First-principles data

crystal, space group, method, result
Co5Ga, C2/m, r²SCAN, minimum Co–Co interatomic distance 2.49 Å; Co–Ga nearest-neighbor distance 2.52 Å
MgPdAuGa intermetallic, "F-43m, #216", r²SCAN, Pd 4d projected DOS at the Fermi level (states/eV per Pd atom) 0.22; Au 5d projected DOS at the Fermi level (states/eV per Au atom) 0.080; Ga 4s projected DOS at the Fermi level (states/eV per Ga atom) 0.11; Ga 4p projected DOS at the Fermi level (states/eV per Ga atom) 0.46
K3Pb2TaS6 (potassium lead tantalum sulfide), "C2/m, #12", HSE, calculated lowest direct bandgap 1.82 eV; calculated Eg (with SOC) 1.66 eV; calculated smallest same-k valence-to-conduction gap with SOC 1.66 eV
CaPt2In2 intermetallic, "P2_1/m, #11", r²SCAN, imaginary part of the interband dielectric function at 3 eV 8.4; imaginary part of the interband dielectric function at 5 eV 4.9
Ce8MnS17 (cerium manganese sulfide), "C2/m, #12", r²SCAN, intraband plasma frequency 0.40 eV; rms band velocity at the Fermi level 0.52 ×10⁵ m/s; ρ0 × λ 195 ×10⁻¹⁶ Ω m²; smallest principal plasma frequency 0.17 eV; plasma frequency along the direction where it is highest 0.48 eV; electrical resistivity times electron mean free path (ρ·λ) for transport along the best axis 126 ×10⁻¹⁶ Ω m²
β-nickelous oxalate, -, GW (G0W0 from r²SCAN), calculated band gap 5.36 eV
AsLa4PtS2, "P2/m, #10", r²SCAN+rVV10, real permittivity ε′ at 633 nm 3.5; dielectric loss factor ε″ at 633 nm wavelength 3.7
CGe2NTi4, "P-3m1, #164", r²SCAN, mean Bader basin volume V_Bader of Ti 9.3 Å3; mean Bader basin volume V_Bader of Ge 21.1 Å3; mean Bader basin volume V_Bader of C 12.8 Å3; mean Bader basin volume V_Bader of N 11.7 Å3
Co12Zn2P7 (cobalt zinc phosphide), "P-6, #174", r²SCAN, atomic volume 11.1 Å³/atom
barium nitridoborate (Ba3B2N4), "Immm, #71", r²SCAN, mean Bader basin volume V_Bader of Ba 26.3 Å3; mean Bader basin volume V_Bader of B 3.8 Å3; mean Bader basin volume V_Bader of N 21.0 Å3
SrBi2 intermetallic, "Cmcm, #63", r²SCAN+rVV10, minimum Bi–Bi interatomic distance 3.13 Å; Sr–Bi nearest-neighbor distance 3.43 Å
GeLaMn2Si, "I4mm, #107", r²SCAN, atomic volume 19.1 Å³/atom
NaBaCeCl6, P-31c, r²SCAN+U, μ_Ce 0.99 Bohr magnetons
CrGe2S14Y6, "P1, #1", r²SCAN, elastic stiffness constant C45 1.0 GPa; elastic stiffness constant C46 3.4 GPa; elastic stiffness constant C56 0.0 GPa
CsIn2NpI6 (cesium indium neptunium iodide), "R3, #146", r²SCAN+U, atomic volume 51.1 Å³/atom
Ca3MgAg, P21/m, r²SCAN, bulk modulus B 25 GPa
Cd2Cl2P, "P2_1/c, #14", r²SCAN shifted to the HSE06 gap, static index of refraction (electronic only) 2.25; electronic contribution to the dielectric constant 5.04; refractive index n (λ = 589 nm) 2.37; double refraction at long wavelengths 0.027; refractive-index anisotropy at 589 nm 0.011; direct absorption onset at α = 1 μm⁻¹ 3.15 eV
CaYMo2O8 (calcium yttrium molybdenum oxide), "I-4, #82", HSE, calculated band gap 1.60 eV
Sr2ErPaS6 (strontium erbium protactinium sulfide), "P2_1/c, #14", r²SCAN+rVV10 shifted to the HSE06 gap, static index of refraction (electronic only) 2.37; electronic contribution to the dielectric constant 5.61; refractive index n (λ = 589 nm) 2.51; double refraction at long wavelengths 0.025; refractive-index anisotropy at 589 nm 0.029; Vd 12
V2FeNiIr2Al2, P-4m2, r²SCAN, Ni-site Vzz -3.99 ×10²¹ V/m²; η of the EFG at Ni 0.47; magnitude of the Ni quadrupole coupling constant 15.6 MHz; highest ν_NQR(Ni) 8.10 MHz; Al-site Vzz -0.49 ×10²¹ V/m²; η of the EFG at Al 0.45
La2Rh2Ir3B4 (lanthanum rhodium iridium boride), "Fmmm, #69", r²SCAN, number of electrons in occupied 5d states per La atom 2.0; La 5d-band center vs. EF (occupied states) -3.51 eV; number of electrons in occupied 4f states per La atom 0.2; La 4f-band center vs. EF (occupied states) -2.60 eV; number of electrons in occupied 4d states per Rh atom 8.1; Rh 4d-band center vs. EF (occupied states) -3.45 eV
AsNiP2Si, "Cm, #8", r²SCAN, real permittivity ε′ at 633 nm 13; dielectric loss factor ε″ at 633 nm wavelength 14
YRe4Si2 (yttrium rhenium silicide), "P4_2/mnm, #136", r²SCAN, imaginary part of the interband dielectric function at 0.5 eV 24; imaginary part of the interband dielectric function at 0.75 eV 14; imaginary part of the interband dielectric function at 1 eV 19; imaginary part of the interband dielectric function at 1.25 eV 21; imaginary part of the interband dielectric function at 1.5 eV 19; imaginary part of the interband dielectric function at 2 eV 19
Rb2MnPu2Se6 (rubidium manganese plutonium selenide), "C2/m, #12", r²SCAN+rVV10, magnetization 0.44 T